[r2SCAN+rVV10] triclinic CsAg2AsSeS3 (P1, triclinic): density = 4.80 g/cm³, cohesive energy = 3.21 eV/atom
[r2SCAN+rVV10] trigonal Na2Ba5Pt4Zn4C12 (P-3m1, trigonal), no spin: density = 6.24 g/cm³, cohesive energy = 5.43 eV/atom, states at Fermi level = 0.267 per eV per atom
[DFT-r2SCAN] Pt2Si3 (P21/c): density = 9.85 g/cm³, energy above competing phases = 4 meV/atom, cohesive energy = 5.62 eV/atom, states at Fermi level = 0.21 per eV per atom
[r2SCAN+rVV10] Sc7In3S12 (C2/m): density = 3.64 g/cm³, energy above competing phases = 26 meV/atom, cohesive energy = 5.21 eV/atom
[DFT-r2SCAN] tetragonal NdOsSi3 (I4mm, tetragonal): density = 7.78 g/cm³, energy above competing phases = 17 meV/atom, states at Fermi level = 0.34 per eV per atom
[DFT-r2SCAN] triclinic Mg2Sn3O8 (P-1, triclinic): density = 5.83 g/cm³, energy above competing phases = 76 meV/atom, cohesive energy = 4.90 eV/atom
[DFT-r2SCAN] triclinic Ca8Al3 (P1, triclinic): density = 1.89 g/cm³, cohesive energy = 2.68 eV/atom, states at Fermi level = 0.327 per eV per atom
[DFT-r2SCAN] orthorhombic LaLu2O3N (Pnma, orthorhombic): density = 9.23 g/cm³, energy above competing phases = 152 meV/atom, cohesive energy = 6.84 eV/atom
[DFT-r2SCAN] NiPd2Te2 (P21/m): density = 9.29 g/cm³, energy above competing phases = 43 meV/atom, cohesive energy = 3.75 eV/atom, states at Fermi level = 0.54 per eV per atom
[DFT-r2SCAN] triclinic Zn9In(CN2)10 (P1, triclinic), no spin: density = 3.46 g/cm³, cohesive energy = 4.81 eV/atom
[DFT-r2SCAN] rhombohedral Ti14W4B4C17 (R-3m, rhombohedral): density = 7.11 g/cm³, energy above competing phases = 56 meV/atom, cohesive energy = 7.23 eV/atom, states at Fermi level = 0.11 per eV per atom
[DFT-r2SCAN] hexagonal Zr2PbC (P6_3/mmc, hexagonal): density = 8.92 g/cm³, energy above competing phases = -37 meV/atom, cohesive energy = 6.24 eV/atom, states at Fermi level = 0.41 per eV per atom; vs experimental value: density 9.2 g/cm³ (M2AX (211 MAX phase), theoretical density from lattice parameters)
[r2SCAN+rVV10] monoclinic NaBiO3 (sodium bismuthate) (C2/m, monoclinic): density = 6.28 g/cm³, energy above competing phases = 46 meV/atom, cohesive energy = 3.72 eV/atom; vs experimental value: NaBiO3 (R-3): density 6.5 g/cm³ (given as relative density)
[DFT-r2SCAN] Ti3Pt2C2 (R-3m): density = 10.48 g/cm³, energy above competing phases = 93 meV/atom, cohesive energy = 6.70 eV/atom, states at Fermi level = 0.38 per eV per atom
[DFT-r2SCAN] orthorhombic Mg2CdZn2S5 (Pmm2, orthorhombic): density = 3.43 g/cm³, energy above competing phases = 25 meV/atom, cohesive energy = 3.42 eV/atom
[r2SCAN+U] monoclinic La2NiO3F2 (C2/c, monoclinic): density = 6.52 g/cm³